formula & symmetry & functional & ΔE$_{hull}$ [meV per atom] & E$_{coh}$ [eV per atom] & ρ$_{calc}$ [g/cm^3] \\
\hline
monoclinic KYGe$_2$O$_6$ & C2/c & r2SCAN & 0.0 & 5.42 & 4.26 \\